RPBE//rev-vdW-DF2 run on SiN(CH3)2 adsorbed on Si-terminated CoSi2(111) (remark: the same calculation in rev-vdW-DF2 missed its lab check) finished: formation energy with CH4(g), NH3(g), SiH4(g) and H2(g) as reference species = 1.55 eV
r2SCAN+rVV10 run on Pca2₁ ZrO2 with 6.25% Ge on the cation sites, film orientation (111), biaxial strain -2%, one Zr30Ge2O64 SQS, switching path: uniform, via tetragonal (remark: this method missed its lab check; the path passes a structure below both polar states; real films switch at far lower fields) finished: intrinsic coercive field from max. dE/dP along the path, forward switching = 11.2 MV/cm, E_c,int from the path's maximum slope, backward direction = 11.8 MV/cm
HSE06 on r2SCAN geometries run on amorphous 5:1:3 indium-gallium-zinc oxide, Ga atom (bonded to 4 O; 3.77 Å from the defect) at an O vacancy (charge +2; the missing O was bonded to 2 In, 1 Ga and 1 Zn; nearest metals In at 2.3 Å, In at 2.3 Å, Zn at 2.5 Å, Ga at 2.9 Å and In at 3.3 Å) (remark: such values missed their lab check; a learned potential made the glass; the structure isn't a minimum in HSE06; includes a lasting rearrangement of the glass; the sign means little, as η is near 1) finished: gallium-71 quadrupolar coupling C_Q = -18.7 MHz
a collision-limit estimate on ωB97M-V//PBE0-D3(BJ) run on gas-phase reaction SeMeBr → SeMe + Br (remark: not checked against measurements) finished: common logarithm of an upper bound on the high-pressure-limit rate constant in s⁻¹ at 200 °C = -6.6, common logarithm of an upper bound on the high-pressure-limit rate constant in s⁻¹ at 300 °C = -2.7, common logarithm of an upper bound on the high-pressure-limit rate constant in s⁻¹ at 400 °C = 0.0